Computed values

Compound	Symmetry	System	Method	Remark	Result	expt.
beta-Ga2O3	C2/m	N substituting for O (site 3 of 3), 1 in 18	PBE0@PBE	-	calculated maximum gap around the Fermi energy 3.942 eV; calculated E_gap (HOMO-LUMO) 3.942 eV; total spin moment per cell 1 Bohr magnetons; largest local magnetic moment (spin contribution) 0.300 Bohr magnetons	undoped Ga2O3 (C2/m): band gap 4.8 eV
TiMoC2	No. 166	-	WC	doubtful: it includes the strain energy of another functional's geometry	E_f -0.58 eV per atom	-
MgZn2Te3	No. 156	neutral O_i center, 24-atom cell, chemical potentials of the pure elements	MACE-MPA-0+D3(BJ) (machine-learned potential)	-	E_f -1.76 eV	-
ordered Mg2Si0.25Ge0.75	No. 221	Ca_Mg center, 1 out of 16	DFT-PBE	-	length of lattice vector a 6.453 angstrom; average distance from the dopant site to its 4 nearest neighbors 2.853 angstrom; volume change per atom 2.655 %	-
ordered In0.2Al0.8P0.6As0.4	No. 8	-	DFT-PBE	doubtful	reciprocal of the direction-averaged inverse hole effective mass 0.443 m0	-
sodium tetrafluoroaurate(III) (NaAuF4)	No. 140	-	DFT-PBEsol	doubtful	highest zone-center phonon frequency of the computed cell 575.5 cm^-1	-
Li2AgP	No. 194	-	optB88-vdW	-	electronic density of states near the Fermi level (within about 0.4 eV) 0.054 states/eV per atom	-
SnCu	-	thin film exposing the (10-10) face, ≈11-Å-thick layer	DFT (LDA)	-	length of lattice vector a 4.076 angstrom; length of lattice vector b 4.936 angstrom; mean nearest-neighbour (NN) spacing 2.538 angstrom; thickness between the outermost atoms 8.993 angstrom	-